DFT results

Crystal  Symmetry  System  Method  Remark  Result
m-HfO₂  -  C_{O} center, charge +1, spin 1/2, on the O site with 3 Hf at a mean 2.08 Å, about C1 symmetry, nucleus: Hf with 7 O at 2.05 to 2.24 Å, 3.03 Å from the atom with the most spin  PBEsol on HSE06 geometries  -  Voronoi spin population of the atom 0.012 electrons
diamond cubic Si  -  Sn_{Si}–N_{Si} center, charge 0, spin 1/2, about C3v symmetry, nucleus: Si with 4 Si at 2.35 to 2.36 Å, 7.78 Å from the atom with the most spin, mean of 3 alike  r2SCAN on HSE06 geometries  -  Voronoi spin population of the atom 0.007 electrons
4H-SiC  P6₃mc  Al_{Si} center, 4H polytype, charge 0, spin 1/2, on the hexagonal site of Si, about C1 symmetry, nucleus: Si with 4 C at 1.86 to 1.90 Å, 4.83 Å from the atom with the most spin  hybrid DFT (HSE06)  the cell is far too small for this state; sensitive to the k-mesh  Voronoi spin population of the atom 0.005 electrons; local s-channel spin population (PAW-sphere projection) -0.001 electrons; atomic p spin population ρp (PAW sphere) 0.003 electrons; atomic d spin population ρd (PAW sphere) 0.005 electrons
quartz (SiO₂)  P3₂21  Nᵢ center, charge -2, spin 1/2, about C1 symmetry, nucleus: Si with 4 O at 1.68 to 1.74 Å and 1 N at 1.76 Å, 1.76 Å from the atom with the most spin  DD-PBE0 on HSE06 geometries  this charge is never the stable one  Voronoi spin population of the atom -0.005 electrons
β-Si3N4  P63/m  interstitial Fe, charge -2, spin 1, about Cs symmetry, nucleus: Si with 4 N at 1.79 to 1.89 Å and 1 Fe at 2.29 Å, 2.29 Å from the atom with the most spin, mean of 2 alike  PBEsol on HSE06 geometries  -  Voronoi spin population of the atom -0.061 electrons
zinc blende SiGe  -  Hᵢ–C_{Si} center, an ordered alloy, charge 0, spin 1/2, about C3v symmetry, nucleus: Ge with 4 Si at 2.39 to 2.40 Å, 3.65 Å from the atom with the most spin, mean of 3 alike  PBEsol on HSE06 geometries  -  Voronoi spin population of the atom 0.032 electrons
α-Al₂O₃  R3̄c  C_{Al} center, charge 0, spin 1/2, about C3 symmetry, nucleus: C with 3 O at 1.40 Å, part of the defect and with the most spin  r2SCAN on HSE06 geometries  -  Voronoi spin population of the atom 0.722 electrons